DFT results

According to DFT (r2SCAN), Bi₃HfGe₆O₁₈ (P1) has a bulk modulus B of 54 GPa.
At the HSE06 with spin-orbit coupling where it matters, averaged at 300 K, over all directions level, CuAlSiSe₄ (I-4) shows a direction-averaged hole mass from HSE06 of 0.91 m₀.
According to RPBE, a (111) slab of Tl₂Ir₂O₇ pyrochlore has a RPBE ΔE_ads(*O) of 1.61 eV, a RPBE ΔE_ads(*Cl) of -0.66 eV and a DFT-RPBE ΔΔE_ads(O − Cl) of 2.27 eV.
At the DFT (r2SCAN) level, HfZrP (Pnma) shows a bulk modulus B of 136 GPa.
According to DFT (r2SCAN), Zn₃Ta₂O₈ (C2/c) has a surface oxygen vacancy formation energy of 4.71 eV.
At the DFT (r2SCAN) level, the (110) surface of Sr5Bi3O12 (P-1) shows an E_vac − EF of 3.85 eV.
At the r2SCAN+rVV10 level, Ag₃ScCl₆ (R-3) shows a bulk modulus B of 44 GPa.
At the r2SCAN+rVV10 level, olivine LiScGeO₄ shows an electron density-of-states effective mass of 0.62 m₀, a hole density-of-states effective mass of 4.81 m₀, a smallest splitting between the lowest and next conduction bands near the conduction band minimum of 0.48 eV, an electron effective mass in the lightest direction of 0.58 m₀, a largest principal value of the conduction-band effective mass tensor of 0.74 m₀ and an energy separation between the CBM and the opposite-spin conduction band edge of 0.00 eV.
At the r2SCAN+rVV10 level, a neutral Sc vacancy defect (Vac_Sc) in YScSe₂ (R3m) shows a change in total supercell magnetisation on introducing a vacancy of 1.3 μB.
At the HSE06 with spin-orbit coupling level, orthorhombic antiperovskite Ca₃GeO (Pnma) shows a linear spin-splitting coefficient at the conduction band minimum (HSE06) of 0.00 eV Å, a relative weight of the Rashba component in the HSE06 conduction-band-edge spin texture of 0.00 %, a valley splitting at the valence band maximum (HSE06) of 0.000 meV and a direct–fundamental bandgap difference ΔEg in HSE06 with SOC of 0.00 eV.
According to DFT (r2SCAN), a (10-1) slab of La₂IrGe (P2₁/m) has a *CH₃ adsorption energy ΔE from r2SCAN of -0.03 eV.
According to hybrid DFT (HSE06), TlAg₃Ga₂₀S₃₂ (C2) (no spin) has a cell volume per atom of 22.9 Å3/atom.
At the DFT (r2SCAN) level, OsGe₃₂Si₃₁ (P-43m) shows a shear modulus of elasticity of 62 GPa and an elastic modulus of 150 GPa.
According to r2SCAN+rVV10, BiCuOS (P4/nmm) has a density of 8.42 g/cm³, a formation energy ΔEcp relative to the most competing phases of -32 meV/atom and an atomisation energy per atom of 3.96 eV atom⁻¹.
At the r2SCAN+rVV10 level, HgCdTe₂ (P-4m2) shows a net spin moment of 0.00 Bohr magnetons per atom.
At the DFT (r2SCAN) level, Sr2NiSi (R3m) (remark: the magnetic order is undecided) shows a net spin moment of 0.03 Bohr magnetons per atom.